Simulation summary

Compound; Case; Functional; Remark; Result
polar orthorhombic (Pca21) ZrO2 with Ge on 6.25% of the cation sites; (001) film at -1% biaxial strain, one quasi-random Zr30Ge2O64 cell, lowest unconstrained path found for polarization reversal in 32 formula units; r2SCAN+rVV10; -; "cell volume per cation at the saddle point 33.44 Å³; calculated band gap (at the transition state) 4.43 eV"
Ba-doped, O-deficient tetragonal Hf0.5Zr0.5O2 (P42/nmc) with Ba on 3.12% of cation sites and compensating vacancies on 1.56% of O sites; clamped to the polar phase's (001) plane at 0% biaxial strain, in its own lowest orientation, one quasi-random Zr16Hf15BaO63 cell; r2SCAN+rVV10; the tetragonal cell is distorted, and is tetragonal only on average; "volume per cation site 34.04 Å³; mean in-plane stress (tensile positive) 1.1 GPa"